[DD-PBE0 on HSE06 geometries] monoclinic Ga₂O₃, K substituting for Ga, charge -1, spin 1/2, on the Ga site with 6 O at a mean 2.00 Å, about C1 symmetry, nucleus: K with 7 O at 2.29 to 2.99 Å, part of the defect, 2.35 Å from the atom with the most spin (remark: this charge is never the stable one): ³⁹K quadrupole coupling χ = eQV_zz/h = 7.70 MHz, net unpaired spin inside the atomic Voronoi polyhedron = 0.025 electrons
[PBEsol on rescaled r2SCAN geometries] intermetallic Os₂Al₃ [I4/mmm], freestanding 2.83-nm-thick (001)-oriented thin film, 20 atomic layers, both faces Al-terminated and cut 1.26 Å above the next Os layer, 300 K, current along [010] (remark: not checked against measurements): ballistic Landauer conductance per unit width at μ − EF = -0.2 eV = 27.9 G₀/nm, ballistic Landauer conductance per unit width at μ − EF = -0.1 eV = 22.7 G₀/nm, ballistic Landauer conductance per unit width at μ − EF = +0.1 eV = 17.5 G₀/nm, ballistic Landauer conductance per unit width at μ − EF = +0.2 eV = 15.6 G₀/nm
[DLPNO-CCSD(T)/CBS//B3LYP-D4 plus ωB97M-V/SMD solvation] the aqueous oxidation of the Si-Si bond of Si(NH2)3-SiH3 (a cluster model of silicon-rich nitride) by H2O2, 3 further explicit waters, etchant at 1 mol/L, multistep oxidation (remark: this method missed its lab check): ΔGRC relative to isolated reactants (T = 25 °C) = 17.6 kJ/mol, Gibbs energy of activation Δ‡G for TS1 measured from the isolated reactants (formation of the Si-O bond, 25 °C) = 56.1 kJ/mol, ΔG of the adduct intermediate with respect to the separate reactants at 25 °C = -5.2 kJ/mol, ΔG‡ of TS2 measured from the separated reactants at 25 °C (Si–O formation with Si–Si and O–O scission) = 25.5 kJ/mol, Gibbs energy ΔG of the post-reactive complex relative to the reactants at infinite separation (25 °C) = -582.7 kJ/mol
[r2SCAN meta-GGA] amorphous ternary oxide containing indium and zinc in a mole ratio of 1 to 3, Zn atom (bonded to 4 O; 3.55 Å from the defect) (the lower in shift of 2 such) at interstitial H (charge -1; as H on metal; nearest metals Zn at 1.6 Å, In at 1.9 Å, Zn at 2.7 Å, Zn at 3.0 Å and Zn at 3.1 Å) (remark: not checked against measurements; a learned potential made the glass; usually not the lowest form at this charge; without the cell's charged background, about 0.2 eV higher per unit of positive charge; with the core hole its sign may differ): initial-state zinc 1s core-electron binding energy minus its mean value in the film without defects = -0.07 eV, Zn 1s binding energy shift in the initial-state approximation, relative to the same atom without the defect = 0.25 eV
[DD-r2SCAN] InGaZnO₄ (indium gallium zinc oxide) [P2/m], W substituting for In neighboring a Zn-on-Ga antisite, with its cations ordered, on the In site with 6 O neighbours at a mean 2.19 Å, net spin 1 μB at charge +1 and 2 μB at charge 0, in a metastable form at charge +1 (remark: such values missed their lab check): vertical electron photoionization energy of the defect in charge state 0 = 1.73 eV, photon energy of vertical emission on hole capture at charge 0, if radiative = 2.35 eV
[HSE06 (partly with r2SCAN force constants) + T-matrix and Boltzmann transport] Si, Mn at a substitutional site, charge +1, 2 unpaired electrons, no free-carrier scattering (remark: the same calculation in r2SCAN missed its lab check on dopants that give free carriers; leaves out scattering by the defect's spin or reorientation; from a small supercell, whose images affect the defect strongly): defect concentration nd that lowers κL by 10% at room temperature = 3.6e+18 cm^-3, defect concentration nd that lowers κL by 50% at room temperature = 7e+19 cm^-3
[a mean-field microkinetic model on r2SCAN+rVV10//rev-vdW-DF2 (worse than guessing on published processes)] two-step (AB) thermal ALD of Ir on single-crystal Ir(111), A = IrH(PF₃)₄, B = H₂O₂, doses: 10 Pa for 2 s then 100 Pa for 10 s, with 5 s purges (remark: this model missed its lab check; self-limited growth): net Ir GPC at 100 °C = 3.2 atoms/nm², net Ir GPC at 200 °C = 3.6 atoms/nm²
[r2SCAN meta-GGA] rhenium-doped R3m InGaZnO₄ with a dopant concentration of 1.4×10²¹ cm⁻³ (11.1% of the gallium sites), crystal with Ga and Zn in separate layers, periodic array of neutral dopants, at the undoped r2SCAN lattice, site symmetry m, no spin-orbit coupling (remark: not checked against measurements; another form is close in energy, and other methods may prefer it): doping-induced valence band edge shift (aligned at the host cores) = -0.033 eV, unfolded spectral weight of the valence band maximum = 91 %, percentage contribution of rhenium to the valence band maximum (VBM) = 0.9 %, exchange splitting of the valence band maximum (minority minus majority spin) = 0.036 eV
[PBEsol on r2SCAN geometries] Pt-for-Zr substitution in amorphous Zr₄₁Si₁₁N₄₈, mean over sites (remark: not checked against measurements; a learned potential made the glass; some hops differ from the host atom's; only 1 site gave a value; sites were chosen for an easy hop of the host's atom): Eb(solute–V_Zr), neighbouring pair, positive for attraction = -0.92 eV, excess activation energy of vacancy-mediated hopping over Zr's own (hop barrier difference less vacancy binding) = -0.70 eV
[rev-vdW-DF2] clean germanium (100) surface with p(2×2) dimer buckling, band of the antisymmetric deformation of CH3 bonded to N (4 modes per cell) at the reacting site after the step SiMe3(NMe2) → SiMe3* + NMe2*, 1.3 nm² cell (remark: not checked against measurements; the product may have lower forms): integrated IR absorption intensity per cell, polarised along the surface normal = 3.7 km/mol
[HSE06 hybrid DFT] baddeleyite (ZrO₂), Co substituting for Zr, charge +1, spin 2, about C1 symmetry, nucleus: O with 1 Co at 2.08 Å and 3 Zr at 2.11 to 2.23 Å, 2.08 Å from the atom with the most spin (remark: a lower, rearranged state exists; the ground state is unsure): site-projected net spin of p character (PAW sphere) = 0.084 electrons
[HSE06 on r2SCAN geometries] Si3Ge (P-4m2) with As on 1.04% of the Si sites (3.8×10²⁰ cm⁻³), ordered alloy, periodic array of neutral dopants, site beside 2 Si and 2 Ge, at the undoped r2SCAN lattice, site symmetry mm2, no spin-orbit coupling (remark: not checked against measurements; another form is close in energy, and other methods may prefer it): relative band velocity at EF (doped/undoped, with the dopant-array band-folding correction) = 0.99, Bloch spectral weight of the unfolded band at the Fermi level EF = 94 %, relative As weight in the band's Fermi-surface states = 2.7 %, projected weight of the undoped band on the atom to be replaced, at the Fermi surface = 0.7 %
[RPBE on rescaled r2SCAN geometries] RuO₂ (ruthenium oxide) [P4₂/mnm], bound C–vacancy pair, with the vacancy on the Ru site,, C next to 3 O (remark: not checked against measurements; run without spin, though r2SCAN would give the crystal moments): binding energy of interstitial carbon to the vacancy excluding ZPE (positive for attraction) = 3.69 eV, C–vacancy binding energy (relative to interstitial C, positive for attraction, with r2SCAN ZPE correction) = 3.67 eV
[LAK on r2SCAN geometries] amorphous ternary oxide containing gallium and zinc in a mole ratio of 1 to 5, Zn atom (bonded to 4 O; 2.92 Å from the defect) at interstitial H (charge -1; as a hydroxyl; nearest metals Zn at 2.5 Å, Zn at 2.6 Å, Zn at 2.7 Å, Zn at 2.8 Å and Zn at 2.9 Å) (remark: such values missed their lab check; a learned potential made the glass; metals trap two of the electrons, and in HSE06 such forms are almost never as stable as charge +1; includes a lasting rearrangement of the glass): C_Q(⁶⁷Zn) = 16.3 MHz
[harmonic transition-state theory on RPBE//rev-vdW-DF2] reaction HfCpNCl2* → HfCpCl2* + N* on Hf/N-terminated HfN(100) (remark: the saddle has no imaginary mode on a rigid slab): lg(k_fwd/s⁻¹) at 200 °C = -9.1, lg(k_fwd/s⁻¹) at 300 °C = -5.4, lg(k_fwd/s⁻¹) at 400 °C = -2.7, log₁₀(k_−1/s⁻¹), reverse step, per site with θ = 1 for each reacting adsorbate, T = 300 °C = 9.6
[r2SCAN+rVV10] BPSG with an atomic ratio B:P:Si = 3:2:14 (modeled as Si₂₈B₆P₄O₇₅), reaction P=O + HCl → P(Cl)-OH of one molecule with one P=O bond, at one 1.45 Å bond picked as typical, with the attacked P bonded to O at 1.45, O at 1.56, O at 1.56 and O at 1.58 Å, and the double bond's O to 1 P, at the transition state (remark: the glass is a bond-switching model): interatomic distance of the attacked P from the double-bond O = 1.56 Å, separation between the P under attack and the incoming molecule's Cl = 2.30 Å, distance between the Cl of the molecule and the transferred H = 3.23 Å, interatomic distance of the transferred H from the double-bond O = 0.99 Å
[HSE06 hybrid DFT] H added to a regular As-As bond near the interface of Al₂O₃ on the As-terminated (001) face of GaAs, 1.0 Å into the GaAs from interface 1, the upper As-terminated (001) face of GaAs against Al2O3 (remark: one site in one model; not checked against measurements): passivation reaction energy Er (products minus reactants) using H₂ molecules as the reference, with the Fermi level halfway between the GaAs band edges = 0.31 eV
[r2SCAN-D4/SMD//B3LYP-D4] aqueous-phase scission of the silicon–nitrogen bond in SiF₃-NHSi(CH₃)₃ (a molecular model for SiCN) by the F⁻ ion, 3 further explicit waters, etchant at 1 mol/L, associative path (remark: this method missed its lab check): free energy of adduct intermediate IM3 with respect to the isolated reactants at 25 °C = -49.7 kJ/mol, TS4 Gibbs energy ΔG referenced to the separate reactants at 25 °C (Si–N bond rupture) = -22.6 kJ/mol, Gibbs energy ΔG of the post-reactive complex relative to the reactants at infinite separation (25 °C) = -47.8 kJ/mol
[HSE06 ΔSCF on r2SCAN geometries] 4H-SiC, Be substituting for Si neighboring Sc substituting for Si, 4H polytype, charge -1, on the Si site with 4 C at 1.88 to 1.89 Å, atom: C with 1 Be at 1.77 Å, 2 Si at 1.87 to 1.88 Å and 1 Sc at 2.21 Å, 1.8 Å from the defect (remark: such values missed their lab check; HSE06 may give another structure): C 1s binding energy shift with respect to the corresponding site in the pristine bulk = -0.46 eV, C 1s XPS chemical shift vs. the mean of all carbon sites in the defect-free crystal = -0.49 eV
[r2SCAN+rVV10//rev-vdW-DF2] elementary step RuHF₄* + H* → RuF₄* + H₂* on Ru(0001) (remark: the same calculation in rev-vdW-DF2 missed its lab check; the saddle has no imaginary mode on a rigid slab): Ea relative to separately adsorbed reactants = 1.04 eV
[PBEsol with a finer k-mesh on r2SCAN+rVV10 geometries] a shorted capacitor of polar (Pca21) Hf0.5Zr0.5O2 (001) between Ti-ended TiN(111) electrodes, 8 cation planes thick, ordered alloy, rock-salt TiN strained to fit the film, abrupt single-domain model, polarization counted from cubic fluorite, with 1/2 O removed and 1/2 N added for each outermost cation at its top interface, polarized away from the top interface (remark: the same calculation in HSE06 missed its lab check; the film became distorted at an interface): electron injection barrier at the electrode from which the polarization points away = 0.97 eV, n-type SBH (polarization into the interface) = 0.32 eV, Φp (P pointing away from the interface) = 3.04 eV, p-type Schottky barrier with polarisation pointing towards the interface = 3.68 eV
[HSE06 on r2SCAN geometries] amorphous ternary oxide containing indium and zinc in a mole ratio of 1 to 5, O atom (bonded to 2 In and 1 Zn; 3.19 Å from the defect) at an O vacancy holding two H (charge 0; as two H on metals; the missing O was bonded to 2 In and 2 Zn; nearest metals Zn at 1.9 Å, In at 2.2 Å, In at 2.5 Å, Zn at 2.7 Å and Zn at 3.6 Å) (remark: such values missed their lab check; a learned potential made the glass): ¹⁷O C_Q = 5.30 MHz
[r2SCAN+rVV10] initially bare ZrN(100), after adsorbing 2.4 F per nm², reaction 1/2 F2(g) → F(surface), 0.84 nm² cell (remark: not checked against measurements): cumulative average reaction energy up to this coverage, starting from zero = -5.24 eV, mean energy change of the reaction on going from 1.2 nm⁻² to this coverage = -5.21 eV
[harmonic transition-state theory on optB88-vdW//rev-vdW-DF2] CNH₂* → CNH* + H* on Co/Si-terminated CoSi₂(110) (remark: the same calculation in rev-vdW-DF2 missed its lab check on barriers): lg(k_fwd/s⁻¹) at 200 °C = 3.1, lg(k_fwd/s⁻¹) at 300 °C = 4.8, lg(k_fwd/s⁻¹) at 400 °C = 6.0, log₁₀(k_−1/s⁻¹), reverse step, per site with θ = 1 for each reacting adsorbate, T = 300 °C = 3.6